{"compound": "Al₂ScYN₄", "space_group": "Cm", "method": "SevenNet-0 (machine-learned potential)", "V/N [Å³ per atom]": 11}
{"compound": "GaAl2P3", "space_group": "P3m1", "method": "DFT-LDA", "minimum optical phonon frequency ω_min at the Γ point (imaginary modes negative) [cm^-1]": 80.98}
{"compound": "VHf₃O₈", "space_group": "Pmmm", "method": "r2SCAN meta-GGA", "net spin moment [μ_B/atom]": 0.1}
{"compound": "polar orthorhombic ZrO₂", "system": "[100] axis strained by +2.4%, remaining dimensions unchanged", "method": "MACE-MPA-0 (machine-learned potential)", "strain-induced change in total energy [meV/atom]": 6.163, "uniaxial stress (+ tensile, − compressive) [GPa]": 6.364}
{"compound": "W2MoSi6", "space_group": "C222", "system": "-2% biaxial strain in the (010) plane", "method": "DFT (PBEsol)", "longest W–neighbour distance in the first coordination sphere [Å]": 2.662, "ε_zz (z normal to the (010) plane) [%]": 1.150}
{"compound": "ordered Sn₀.₂₅Si₀.₇₅O₂", "space_group": "C2/m", "method": "DFT (PBE)", "E_form [eV per atom]": -2.3}
{"compound": "IrTi₃Si₄", "space_group": "Pm", "system": "-0.8% isotropic strain within the (001) plane", "method": "r2SCAN meta-GGA", "longest Ir–neighbour distance in the first coordination sphere [Å]": 2.643, "ε_zz (z normal to the (001) plane) [%]": 0.991}
{"compound": "AlCsO₂", "space_group": "Fd3̄m", "system": "+2% isotropic strain within the (001) plane", "method": "DFT (PBE)", "calculated energy band gap [eV]": 4.0}
{"compound": "CoSe", "space_group": "P6₃/mmc", "system": "-1.2% [0001] uniaxial strain", "method": "DFT (PBEsol)", "avg. transverse strain ε_T [%]": 0.374}
{"compound": "Ag₂La", "space_group": "P6/mmm", "method": "CHGNet 0.3.0 (machine-learned potential)", "V/N [Å³ per atom]": 25}
{"compound": "VCo₂AsO₇", "space_group": "Cm", "method": "PBE+U", "calculated E_g sampled on the k-grid (possibly larger than the full-zone gap, set to 0 when less than 0.1 eV) [eV]": 2.24}
{"compound": "rock-salt InAs", "space_group": "Fm-3m", "system": "+1.6% uniaxial strain along [110], other dimensions held", "method": "DFT-LDA", "calculated energy band gap [eV]": 0.0, "experimental value": "unstrained InAs (F-43m): band gap = 0.35 eV (bulk)"}
{"compound": "Cd₂Mg₂SeTe₃", "space_group": "Fmm2", "system": "+0.8% isotropic strain within the (001) plane", "method": "HSE06@PBE", "calculated energy band gap [eV]": 2.2}
{"compound": "In₃P₂As", "space_group": "Imm2", "method": "HSE06 hybrid DFT", "calculated energy band gap [eV]": 1.1}
{"compound": "ordered MoSe₀.₇₅Te₁.₂₅", "space_group": "P3m1", "system": "shear strain of +2.25% between the [11̄00] and [0001] directions", "method": "rev-vdW-DF2", "mean nearest-neighbour (NN) spacing [Å]": 2.640, "shortest bond length from Se to its first coordination sphere [Å]": 2.560, "longest Se–neighbour distance in the first coordination sphere [Å]": 2.563}
{"compound": "Sr2ZrRuO6", "space_group": "I4/m", "system": "+0.8% uniaxial strain along [001]", "method": "optB88-vdW", "density of states within about 0.2 eV of the Fermi energy [states/eV per atom]": 0.272, "spin polarisation of the electronic states near the Fermi level [%]": -95.35, "largest single-site spin moment (m_max) [μ_B]": 1.397}
{"compound": "CsKHCl", "space_group": "P4mm", "system": "+2.4% uniaxial strain along [001]", "method": "DFT-LDA", "average high-frequency dielectric constant": 2.666, "orientationally averaged refractive index in the long-wavelength limit": 1.633, "optical anisotropy Δn (n_e − n_o)": -0.049}
{"compound": "ordered W₀.₂₅Mo₀.₇₅", "space_group": "P2/m", "system": "+1.5% [100] uniaxial strain", "method": "DFT (PBE)", "density of states within about 0.2 eV of the Fermi energy [states/eV per atom]": 0.577, "avg. Fermi velocity v_F [10⁵ m/s]": 7.057, "strain-induced change in total energy [meV/atom]": 2.821, "uniaxial stress (+ tensile, − compressive) [GPa]": 4.015}
{"compound": "Zr₂Ge₂SeS", "space_group": "P4mm", "method": "DFT (PBEsol)", "remark": "doubtful: it includes the strain energy of another functional's geometry", "E_form [eV per atom]": -1.2}
{"compound": "Ce2GaSb4As", "space_group": "I4mm", "method": "DFT-LDA", "remark": "doubtful: it includes the strain energy of another functional's geometry", "E_form [eV per atom]": -0.6}
{"compound": "CuAu-ordered GaAs₀.₅Sb₀.₅", "space_group": "P4̄m2", "system": "(001)-plane biaxial strain: +3%, cell clamped out of plane", "method": "DFT (PBEsol)", "minimum optical phonon frequency ω_min at the Γ point (imaginary modes negative) [cm^-1]": 63.90}
{"compound": "PbCdSe2", "space_group": "R-3m", "method": "HSE06 hybrid DFT", "calculated energy band gap [eV]": 1.0}
{"compound": "stishovite (SiO2)", "space_group": "P42/mnm", "method": "DFT (PBE)", "static dielectric constant ε_0": 12, "experimental value": "SiO2 (amorphous, vitreous silica): static permittivity = 3.8 (293 K)"}
{"compound": "Ga₂InN₃", "space_group": "P3m1", "method": "PET-OMat-S (machine-learned potential)", "elastic stiffness constant C44 [GPa]": 66.55}
{"compound": "ThCr2Si2-type LaCo2P2", "space_group": "I4/mmm", "system": "+2% biaxial strain in the (110) plane", "method": "SevenNet-l3i5 (machine-learned potential)", "V/N [Å³ per atom]": 16}
{"compound": "Ge₃C", "space_group": "P3̄m1", "method": "r²SCAN+rVV10", "density of states within about 0.2 eV of the Fermi energy [states/eV per atom]": 0.263}
{"compound": "half-Heusler BiCoHf", "method": "r2SCAN meta-GGA", "V/N [Å³ per atom]": 19}
{"compound": "Pt₃Fe₂", "space_group": "I4/mmm", "method": "MACE-MPA-0 (machine-learned potential)", "V/N [Å³ per atom]": 14}
{"compound": "body-centered cubic Li", "method": "DFT (PBE)", "bulk modulus [GPa]": 14, "experimental value": "bulk modulus = 11.6 GPa (isothermal)"}
{"compound": "Be", "space_group": "P6₃/mmc", "system": "16 GPa", "method": "r²SCAN+rVV10", "c-axis resistivity scaling figure of merit (ρ_0λ) [10⁻¹⁶ Ω m²]": 24.35}
{"compound": "Cd4SSe2Te", "space_group": "P3m1", "system": "-2% biaxial strain in the (0001) plane", "method": "DFT (PBEsol)", "strain-induced change in total energy [meV/atom]": 6.274, "direction-averaged in-plane stress σ_ip (positive for tension) [GPa]": -1.632}
{"compound": "zinc-blende GaN", "space_group": "F4̄3m", "method": "r2SCAN meta-GGA", "lattice parameter along the a axis [Å]": 4.498, "calculated density [g/cc]": 6.112, "mean nearest-neighbour (NN) spacing [Å]": 1.948, "shortest bond length from N to its first coordination sphere [Å]": 1.948, "longest N–neighbour distance in the first coordination sphere [Å]": 1.948, "experimental value": "a = 4.5 Å (zincblende, 298 K), density = 6.095 g/cm³ (zincblende)"}